r2SCAN+rVV10 gives layered h-Al0.67Sc0.33N (constrained flat) doped with 2.08 cat.% Zn and with O on 2.08% of the anion sites (no applied stress, one SQS realization with cell contents Al31Sc16ZnN47O) (remark: not checked against measurements) a total energy relative to the wurtzite structure of 74.1 meV per formula unit.